Simulation summary

| crystal | space group | case | functional | remark | result |
|---|---|---|---|---|---|
| ε-dititanium nitride | #136 | -1.5% uniaxial strain along [110] | PBEsol | - | calculated energy gap 0.0 eV |
| AuZr2C | #166 | - | r2SCAN | - | E_form -0.8 eV per atom |
| barium antimonate | #123 | -1% biaxial strain in the (001) plane | AM05 | - | electronic density of states near the Fermi level (within about 0.2 eV) 0.234 states/eV per atom |
| Cu3Ir | #187 | - | PBEsol | - | elastic tensor component C33 333.6 GPa; elastic tensor component C44 56.72 GPa; Drude plasma energy ħω_p averaged over directions 7.131 eV; ωp (basal plane) 7.669 eV; c-axis Drude plasma frequency 5.912 eV; direction-averaged ρλ 6.961 10⁻¹⁶ Ω m² |
| NbTaSi3C5 | #156 | - | PBEsol | without LO-TO splitting | highest optical phonon frequency at Γ 788 cm⁻¹ |
| In2La3 | #71 | - | SG4 | - | bulk modulus B0 47 GPa |
| hafnium indium carbide | #166 | - | r2SCAN | - | V/N 18 Å³ per atom |
| GaKMg2S4 | #121 | - | r2SCAN | - | D_calc 2.554 g cm⁻³; mean nearest-neighbor separation 2.421 angstrom; lattice parameter along the a axis 6.477 angstrom; unit-cell parameter c 8.854 angstrom; mean bond length between the K site and its 4 nearest neighbours 3.018 angstrom |
| InTeS | #63 | at 1.5 GPa | HISS | without LO-TO splitting | highest optical phonon frequency at Γ 265 cm⁻¹ |
| AlFeRh2 | #123 | - | HSE06 | - | V/N 13 Å³ per atom |
| CdSiF6 | #148 | - | r²SCAN+D3(BJ)-ATM | doubtful | orientationally averaged effective hole mass (harmonic average) 2.582 mₑ |
| Hf2ZnGa | Fm-3m | - | PET-MAD-S 1.6 (machine-learned potential) | - | V/N 18 Å³ per atom |
| Sn2CaSb | #123 | -4.5% biaxial strain in the (001) plane, other dimensions held | r²SCAN+D3(BJ) | - | electronic density of states near the Fermi level (within about 0.2 eV) 0.444 states/eV per atom; average of the two in-plane principal stresses (tension taken as positive) -7.169 GPa |
| Ga2In3P4As | #44 | -1% biaxial strain in the (001) plane | PBEsol | - | calculated energy gap 0.5 eV |
| Mg5Sr | #191 | - | HSE06 | - | V/N 28 Å³ per atom |
| Hf2YN3 | #139 | - | PBEsol | - | E_form -1.8 eV per atom |